Simulation summary

Formula	Space group	Theory	Result
tetragonal SrPd$_4$In$_2$	I4/mcm	r2SCAN	size of the Pd NMR quadrupolar coupling C$_Q$ 102 MHz; maximum palladium nuclear quadrupole resonance (NQR) frequency 29.4 MHz; principal component of the electric field gradient at the indium site 11.6 ×10²¹ V/m²; electric field gradient asymmetry η at the indium nucleus 0.14; size of the In NMR quadrupolar coupling C$_Q$ 216 MHz; maximum indium nuclear quadrupole resonance (NQR) frequency 35.9 MHz
tetragonal Ca$_8$AuP$_5$	I-4	r2SCAN	splitting of the top two valence bands 0.00 eV